{"formula": "1,3-dimethylimidazol-2-ylidene adsorbed on TiN(111), with a full layer of NH in the places of the next N", "case": "associative (non-dissociative) adsorption at 1.08 nm⁻²", "xc": "r2SCAN+rVV10", "remark": "an idealized termination", "net Bader charge on the adsorbate [e]": 0.01, "work function change on adsorption [eV]": -0.10}
{"formula": "AlI3 adsorbed on Al/Ir-terminated IrAl(110)", "xc": "r2SCAN+rVV10//rev-vdW-DF2", "remark": "the same calculation in rev-vdW-DF2 missed its lab check on binding energies", "harmonic free energy of adsorption at 10 Pa (200 °C) [eV]": -2.23, "harmonic free energy of adsorption at 10 Pa (300 °C) [eV]": -1.96, "harmonic free energy of adsorption at 10 Pa (400 °C) [eV]": -1.69}
{"formula": "β-Ga2O3", "sg": "C2/m", "case": "As on the O site (AsO), 3-coordinated O site next to two Ga_tet, net charge +1, [defect] = 1x10^20 cm^-3, free-carrier scattering not included, orientational average", "xc": "r2SCAN + T-matrix and Boltzmann transport", "remark": "this method missed its lab check on dopants that give free carriers; the defect's scattering is probably a little low", "lattice thermal conductivity at 200 K [W/(m K)]": 20.8, "lattice thermal conductivity at 400 K [W/(m K)]": 10.8, "lattice thermal conductivity at 600 K [W/(m K)]": 7.43}
{"formula": "a shorted capacitor of wurtzite AlN (0001) between Ir(110) electrodes", "case": "8 cation planes thick, fcc Ir strained to fit the film, abrupt single-domain model, planes counted from the interface that the polarization points away from", "xc": "r2SCAN+rVV10", "remark": "not checked against measurements", "out-of-plane polar cation-anion offset in cation plane 1 [Å]": 0.53, "out-of-plane polar cation-anion offset in cation plane 2 [Å]": 0.58, "out-of-plane polar cation-anion offset in cation plane 3 [Å]": 0.58, "out-of-plane polar cation-anion offset in cation plane 4 [Å]": 0.58, "out-of-plane polar cation-anion offset in cation plane 5 [Å]": 0.58, "out-of-plane polar cation-anion offset in cation plane 6 [Å]": 0.58}
{"formula": "SiC* → C* + Si* on Al/Sc-terminated Al3Sc(111)", "xc": "harmonic transition-state theory on r2SCAN+rVV10//rev-vdW-DF2", "remark": "the same calculation in rev-vdW-DF2 missed its lab check on barriers; an adsorbed atom has sunk below the surface", "log10 of the backward rate constant in s⁻¹ (300 °C, per site at unit coverages)": -0.2}
{"formula": "one Mo atom on free-standing monolayer 1H-MoTe2 with one Mo vacancy", "case": "adatom at its binding site", "xc": "r2SCAN+rVV10", "remark": "this method missed its lab check", "distance from the sheet's mid-plane [Å]": 2.84}
{"formula": "electron-attachment-induced cleavage of vapor-phase C2F into neutral C2 and the atomic fluorine anion", "case": "parent molecule: fluoroethynyl radical", "xc": "PBE0-D3(BJ)//ωB97X-D3(BJ)", "remark": "not checked against measurements", "thermochemical threshold energy at 0 K [eV]": 1.78}
{"formula": "MgO", "sg": "Fm-3m", "case": "Er on Mg's site", "xc": "r2SCAN with HSE06 band edges + a polaron self-interaction correction", "remark": "the host's gap may be too narrow; this method missed its lab check; 4f levels left out", "transition level above valence band (+1/0) [eV]": 6.29, "transition level below conduction band (+1/0) [eV]": 0.25}
{"formula": "quartz (SiO2)", "sg": "P3_221", "case": "vacancy on the Si sublattice (VSi), total magnetic moment 0 μB for q = 0 and 1 μB for q = -1, metastable configuration at q = -1", "xc": "DFT (r2SCAN)", "remark": "a lower electronic state was found; one charge is never the lowest (negative U); one vibration describes it poorly; such values missed their lab check", "Huang Rhys factor (charge 0, from the geometry of charge -1)": 42, "effective phonon energy (charge 0, along the 0/-1 configuration coordinate) [meV]": 66, "effective phonon energy (charge -1, along the 0/-1 configuration coordinate) [meV]": 18}
{"formula": "gas-phase dissociative ionization e⁻ + Al(NEtMe)2 → Al(NEtMe)⁺ + NEtMe + 2 e⁻", "xc": "PBE0-D3(BJ)//ωB97X-D3(BJ)", "remark": "not checked against measurements", "thermochemical threshold energy at 0 K [eV]": 9.55}
{"formula": "the aqueous equilibrium [In(C2H7O7P2)(H2O)4]²⁺ ⇌ [In(C2H6O7P2)(H2O)4]⁺ + H⁺", "case": "ligand, in any protonation state: 1-hydroxyethane-1,1-diphosphonate", "xc": "ωB97M-V/SMD//B3LYP-D4 with no outer waters and a literature proton hydration energy", "remark": "this method missed its lab check; the method's mean absolute error on like measurements is 4.1 log units", "pKa at 25 °C": -6.0, "standard Gibbs energy of reaction at 25 °C [kJ/mol]": -34.0}
{"formula": "NH3 adsorbed on Ru(0001)", "case": "slab area 1.02 × 10⁻¹⁴ cm² per cell", "xc": "optB88-vdW//rev-vdW-DF2", "mean adsorption energy per adsorbate (negative if bound) (1.0 per nm²) [eV]": -1.17, "mean adsorption energy per adsorbate (negative if bound) (2.0 per nm²) [eV]": -1.09, "mean adsorption energy per adsorbate (negative if bound) (2.9 per nm²) [eV]": -1.03, "mean adsorption energy per adsorbate (negative if bound) (3.9 per nm²) [eV]": -0.97, "mean adsorption energy per adsorbate (negative if bound) (4.9 per nm²) [eV]": -0.85, "mean adsorption energy per adsorbate (negative if bound) (5.9 per nm²) [eV]": -0.78}
{"formula": "gaseous YCl", "xc": "PBE0-D3(BJ)", "Y-Cl distance (centre to ligand) [Å]": 2.382, "intrinsic atomic orbital charge on the central Y [e]": 0.37, "Bader charge on the central Y [e]": 0.73}
{"formula": "zinc blende AlN with Si on 18.8% of the cation sites and compensating vacancies on 6.25% of the cation sites", "case": "stress-free, one quasi-random Al36Si9N48 cell", "xc": "DFT (r2SCAN)", "remark": "not checked against measurements", "energy relative to the wurtzite phase [meV per formula unit]": 64.4}
{"formula": "FCC Rh symmetric tilt grain boundary (Σ29, tilt axis [11-2], plane (423))", "xc": "RPBE", "remark": "the same calculation in r2SCAN missed its lab check", "grain boundary energy [J/m²]": 1.224}
{"formula": "underdense amorphous InGaZnO4 of density 5.53 g/cm³", "case": "O atom (bonded to 1 In, 1 Ga and 2 Zn at 1.85 to 2.18 Å), pristine structure from quench run 8", "xc": "DFT (r2SCAN)", "remark": "such values missed their lab check; a learned potential made the glass", "quadrupole coupling C_Q of ¹⁷O [MHz]": 2.17, "field-gradient asymmetry η": 0.56}
{"formula": "bare W(110) versus amorphous Si3N4 with 4.3 NH2 and 4.3 NH per nm²", "case": "initial uptake of bis(ethylbenzene)molybdenum after the inhibitor acetylacetone (enol) (100 Pa; a full layer wherever it stays), precursor at 10 Pa", "xc": "transition-state theory on rev-vdW-DF2//r2SCAN+rVV10 (no better than guessing on published processes)", "remark": "this method missed its lab check on sticking probabilities; first steps on ideal surfaces, not a film's selectivity; one patch of a glass that a learned potential made; the slab has a lower form; this approach missed its lab check on selectivity; uptake on Si3N4 is rough; uptake on W(110) may be too high", "log10 of the uptake rate on W(110) over that on Si3N4 (150 °C)": 1.0, "log10 of the uptake rate on W(110) over that on Si3N4 (250 °C)": 0.8, "log10 of the uptake rate on W(110) over that on Si3N4 (350 °C)": 0.7}
{"formula": "nonpolar o-phase (Pbcn) HfO2 (111) film with 2 layers of metal ions and vacuum on both sides", "case": "pristine surface, indexed using lattice parameters 4.9, 5.7 and 5.2 Å", "xc": "r2SCAN+rVV10", "remark": "not checked against measurements", "mean cation Bader charge in cation layer 1 (counted from the surface, mean of both faces) [e]": 2.61}
{"formula": "SiHBr3_ads → SiBr3_ads + H_ads on silicon-terminated TaSi2(10-12)", "xc": "r2SCAN+rVV10//rev-vdW-DF2", "remark": "not checked against measurements", "reaction energy (each species adsorbed separately) [eV]": -1.00}
{"formula": "gas-phase dissociative ionization e⁻ + SiEt(OMe) → Si(OMe) + C2H5⁺ + 2 e⁻", "xc": "ωB97M-V//ωB97X-D3(BJ)", "remark": "not checked against measurements", "thermochemical threshold energy at 0 K [eV]": 11.00}
{"formula": "4H-SiC", "case": "Cd on the C site (CdC), substitutional site 2b, coordination number 4 with Si ligands, mean bond length at the site 1.88 Å", "xc": "DD-RSH-CAM", "remark": "a further charge may be stable", "highest stable charge [e]": 4}
{"formula": "β-Si3N4 (0001) surface without adsorbates", "case": "Cl atom (bonded to Si of the surface) of reacted AlMe2Cl (split into Al (on N), 2 × CH3 (on Si) and Cl (on Si)), surface coverage 0.67 nm⁻²", "xc": "PBEsol ΔSCF on r2SCAN+rVV10 geometries", "remark": "its lab check passed, but had no case like this; the surface is metastable, as it has a lower form; other products may be lower", "core-level Cl 2p3/2 binding energy (from the vacuum level of the adsorbate-free surface, calibrated to one measured line) [eV]": 205.08}
{"formula": "amorphous indium gallium zinc oxide with an atomic ratio of In:Ga:Zn = 2:1:2", "case": "O atom (bonded to 2 In and 1 Zn; 3.37 Å from the defect) at an O vacancy (charge 0; the missing O was bonded to 3 In; nearest metals In at 1.8 Å, In at 1.9 Å, In at 2.5 Å, In at 3.2 Å and Zn at 3.5 Å)", "xc": "DFT (r2SCAN)", "remark": "not checked against measurements; a learned potential made the glass; with the core hole its sign may differ", "initial-state O 1s binding-energy shift (relative to its element's mean in the defect-free film) [eV]": -0.53, "initial-state O 1s binding-energy shift (relative to the same atom without the defect) [eV]": 0.06}
{"formula": "Si(100)-(2×1), with one OH and one H on each dimer, and every OH on the same side of the row", "case": "C atom (in C2HF3O2; bonded to 2 O and C, and to Si of the surface) of reacted CF3COOH (inserted into a surface Si-Si bond), coverage 0.85 per nm²", "xc": "r2SCAN on r2SCAN+rVV10 geometries", "remark": "other products may be lower", "Bader charge of C (ground state) [e]": 0.61, "Bader charge of C (with the core hole, counting its charge) [e]": -0.14, "adsorbate's gain of Bader electrons with the core hole (which overstates the charge transfer)": 0.35}
{"formula": "Mo(110) with adsorbed Mo(CH2CHCHCH2)3", "xc": "r2SCAN+rVV10//rev-vdW-DF2", "remark": "the same calculation in rev-vdW-DF2 missed its lab check on binding energies; some starts fell apart, so it may be short-lived", "harmonic free energy of adsorption at 10 Pa (200 °C) [eV]": -5.88, "harmonic free energy of adsorption at 10 Pa (300 °C) [eV]": -5.58, "harmonic free energy of adsorption at 10 Pa (400 °C) [eV]": -5.28}
{"formula": "the gas-phase dissociative electron attachment e⁻ + BCl2(NH3) → BCl(NH3) + Cl⁻", "xc": "r2SCAN-D4//ωB97X-D3(BJ)", "remark": "not checked against measurements", "thermochemical threshold energy at 0 K [eV]": 1.08}
{"formula": "Rh(CH2CHCH)(CO)2 on Al/Rh-terminated RhAl(110)", "xc": "RPBE//rev-vdW-DF2", "remark": "the same calculation in rev-vdW-DF2 missed its lab check", "formation energy (against Rh(s), CH4(g), H2O(g) and H2(g)) [eV]": 6.88}
{"formula": "Pt", "sg": "Fm-3m", "case": "interstitial B, most stable site, B next to 6 Pt", "xc": "DFT (r2SCAN)", "remark": "run without spin, though r2SCAN would give the crystal moments", "shortest B-Pt distance [Å]": 2.08, "distance of B from the nearest ideal Pt site [Å]": 1.97}
{"formula": "O-doped Σ13 (431)[-111] symmetric tilt GB in fcc Cu", "case": "substituted for Cu, areal solute concentration 1.02 atoms/nm²", "xc": "DFT (r2SCAN)", "shortest O-Cu distance [Å]": 1.97, "Bader charge of the O solute [e]": -1.10, "expansion normal to the boundary, relative to the clean one [Å]": -0.05}
{"formula": "reaction [Ru(H2O)6]²⁺ + C2H3N3 ⇌ [Ru(C2H3N3)(H2O)5]²⁺ + H2O in aqueous solution", "case": "ligand, in any protonation state: 1,2,4-triazole", "xc": "DLPNO-CCSD(T)/CBS//B3LYP-D4 plus ωB97M-V/SMD solvation with no outer waters", "remark": "the same calculation in ωB97M-V/SMD missed its lab check; the method's mean absolute error on like measurements is 9.5 log units", "log10 of the binding constant at 25 °C": 8.1}
{"formula": "Al(C2H5)F2_ads → Al(C2H5)F_ads + F_ads on aluminum-terminated Al3Ti(110)", "xc": "r2SCAN+rVV10//rev-vdW-DF2", "remark": "this method puts whole depositions too far uphill", "reaction energy (each species adsorbed separately) [eV]": 0.50}
{"formula": "anatase TiO2", "sg": "I41/amd", "case": "N on O's site, charge +2, spin 1/2, about Cs symmetry, nucleus: O with 1 N at 1.37 Å and 2 Ti at 1.96 to 2.09 Å, 1.37 Å from the atom with the most spin", "xc": "hybrid DFT (HSE06)", "remark": "this charge is never the stable one", "net p spin on the atom (in its PAW sphere) [electrons]": 0.215}